Calculated properties

Task: estimate the PBEsol result for monoclinic Sr2HfZrN4 in C2/m (+4.5% uniaxial strain along [100]).
Answer: lattice constant a 12.43 Å, lattice constant b 3.308 Å, lattice constant c 5.752 Å, density 7.149 g/cm³, mean distance to the nearest neighbour 2.342 Å and shortest distance from Hf to its first shell of neighbours 2.245 Å

Q: What does PBEsol give for RuFeIn2 in P4/mmm (at 6 GPa) (remark: doubtful)?
A: The net magnetic moment is 0.50 μB per atom.

Experiment gives HfN (Fm-3m) a shear modulus of 174 GPa (rock salt), a Young's modulus of 498 GPa (rock salt, orientation average from single-crystal elastic constants), a C11 of 679 GPa (rock salt) and a C12 of 119 GPa (rock salt).
Task: estimate the PW91 result for B1 hafnium nitride.
Answer: density of states within about 0.2 eV of the Fermi level 0.313 states/eV per atom, mean Fermi velocity 10.63 10⁵ m/s, shear modulus (Hill average) 156.9 GPa, Young's modulus (Hill average) 395.0 GPa, elastic constant C11 594.8 GPa and elastic constant C12 112.3 GPa

Q: What does PBEsol give for monoclinic In6AlPAs6 in Cm?
A: The volume is 27.0 Å³ per atom.